Calculated properties

formula & symmetry & functional & V/N [Å³ per atom] \\
\hline
Rb₄HCl₃ & P4/mmm, tetragonal & PET-MAD-S 1.6 (machine-learned potential) & 34.8 \\